compound; symmetry; case; method; volume [Å^3/atom]
trigonal Mo2Ru2CN3; P3m1; at a pressure of 8 GPa; DFT (PBE); 10.1